Calculations on orthorhombic Lu₄OsRu [No. 65] with a search for other structures (r²SCAN, from learned potentials' guesses) yield an energy above this phase of the most stable alternative polymorph from a structure search of 0.0 meV/atom.
Calculations on orthorhombic K₂Na₃O₄Tl [No. 26] with a search for other structures (r²SCAN, from learned potentials' guesses) yield an energy above this phase of the most stable alternative polymorph from a structure search of -5 meV/atom.